Computed values

HSE06 run on BiSbSTe₂, two-dimensional structure (remark: doubtful) finished: IP = 6.40 eV
PBE+D3(BJ) run on BiSbS₃, two-dimensional structure, two layers, parallel, S over Bi (remark: doubtful) finished: IP = 5.96 eV
HSE06@PBE run on MoTe₂, two-dimensional structure (remark: doubtful: the step to a band edge, which was taken from another method's bands, may not hold here) finished: IP = 4.95 eV
PBE run on MoS₂, two-dimensional structure, two layers, turned 180°, S over S finished: IP = 5.68 eV
LAK run on InGaSeTe, two-dimensional structure (remark: doubtful) finished: IP = 5.07 eV
PBEsol run on MoSeTe, two-dimensional structure (remark: doubtful) finished: IP = 4.79 eV
optB88-vdW run on GaS, two-dimensional structure, two layers, turned 180°, S over Ga finished: IP = 5.97 eV
PBE run on WSSe, two-dimensional structure (remark: doubtful) finished: IP = 4.99 eV
LDA run on GeScSbSe₄, two-dimensional structure, two layers, parallel, Se over Se finished: IP = 5.17 eV
HSE06 run on CdF₂, two-dimensional structure finished: IP = 10.37 eV
PBEsol+D3(BJ) run on GaSe, two-dimensional structure, two layers, turned 180°, Se over a hollow finished: IP = 5.46 eV
rev-vdW-DF2 run on WS₂, two-dimensional structure, two layers, turned 180°, S over S finished: IP = 5.63 eV
HSEsol run on InSe, two-dimensional structure, two layers, turned 180°, Se over Se finished: IP = 6.27 eV
BLYP+D3 run on Al2SeS, sheet, two layers, parallel, Se over a hollow (remark: doubtful) finished: IP = 5.40 eV
r2SCAN+rVV10 run on BiSbSe₃, two-dimensional structure, two layers, parallel, Se over a deeper Se (remark: doubtful) finished: IP = 5.47 eV
rev-vdW-DF2 run on SnBiSbS₄, two-dimensional structure (remark: doubtful) finished: IP = 6.05 eV
PBEsol+D3(BJ) run on Sb₂SSeTe, two-dimensional structure, two layers, parallel, Te over S (remark: doubtful) finished: IP = 5.74 eV
rev-vdW-DF2 run on BSb, two-dimensional structure, two layers, parallel, Sb over B (remark: doubtful) finished: IP = 4.80 eV
LDA run on GeSb₂S₄, two-dimensional structure (remark: doubtful) finished: IP = 6.00 eV
PBE+D3 run on Sb₂SeTe₂, two-dimensional structure, two layers, parallel, Te over Sb (remark: doubtful) finished: IP = 5.29 eV
PBE run on ZrSeTe, two-dimensional structure (remark: doubtful) finished: IP = 5.39 eV
HSE06 run on InS, two-dimensional structure finished: IP = 6.94 eV
PBE+D3(BJ) run on HfSSe, two-dimensional structure, two layers, parallel, S over Se (remark: doubtful) finished: IP = 5.72 eV
r2SCAN+D3(BJ) run on Bi₂Te₂S, two-dimensional structure, two layers, turned 180°, Te over S finished: IP = 5.42 eV
PBE+D3(BJ) run on BiSbSeTe₂, two-dimensional structure, two layers, turned 180°, Te over Sb (remark: doubtful) finished: IP = 4.86 eV
PBE+D3(BJ) run on InGaS2, sheet, two layers, parallel, S over S (remark: doubtful) finished: IP = 5.79 eV
LDA run on BiSbTe3, sheet finished: IP = 5.35 eV
PBE+D3(BJ) run on SnS₂, two-dimensional structure, two layers, parallel, S over S finished: IP = 6.74 eV
rVV10 run on WSeTe, sheet, two layers, turned 180°, Se over a hollow (remark: doubtful) finished: IP = 4.21 eV
PBE+D3(BJ) run on Bi₂Se₂Te, two-dimensional structure finished: IP = 5.89 eV
HSE06 run on CdCl₂, two-dimensional structure, two layers, turned 180°, Cl over Cl finished: IP = 8.94 eV
PBEsol+D3(BJ) run on Bi₂S₃, two-dimensional structure finished: IP = 6.25 eV